First-principles data

Calculations on diindium triselenide [P21, no. 4] (temperature: 600, bands: hse06, carriers: electrons, doping: 19) with strained cells' levels (r2SCAN, without spin-orbit coupling) yield an electron DP constant of 2.9 eV.
With strained cells' levels (r2SCAN, without spin-orbit coupling), we obtain for KTlIn2Se4 [I422, no. 97] (temperature: 600, bands: hse06, carriers: electrons, doping: 19) an electron DP constant of 1.7 eV.
Calculations on PbPtSe3 [Pnma, no. 62] (temperature: 600, bands: hse06, carriers: electrons, doping: 19) with strained cells' levels (r2SCAN, without spin-orbit coupling) yield an electron DP constant of 1.5 eV.
Calculations on AgBeAuSiTe4 [I-4, no. 82] (temperature: 600, bands: hse06, carriers: electrons, doping: 19) with strained cells' levels (r2SCAN, without spin-orbit coupling) yield an electron DP constant of 4.1 eV.